Ga-substitutional Si in freestanding ML GaTe was studied in HSE06, where its most stable charge with Fermi level in mid gap equals 1 e, its highest stable charge equals 1 e and its lowest stable charge equals -1 e. Ni_W–V_S complex in free-standing monolayer 2H-WS2 was studied in dielectric-dependent range-separated hybrid r2SCAN (remark: a charge is only barely stable), where its most stable charge with Fermi level in mid gap equals 0.00 e, its highest stable charge equals 1 e and its lowest stable charge equals -2 e. Within r2SCAN+rVV10, iron on the nitrogen site in freestanding monolayer h-BN is found to have a most stable charge with Fermi level in mid gap of 0.00 e. Si replacing one Sn atom in isolated 1L puckered SnS was studied in dielectric-dependent range-separated hybrid r2SCAN (remark: a charge is only barely stable), where its most stable charge with Fermi level in mid gap equals 0.00 e, its highest stable charge equals 2 e and its lowest stable charge equals -2 e.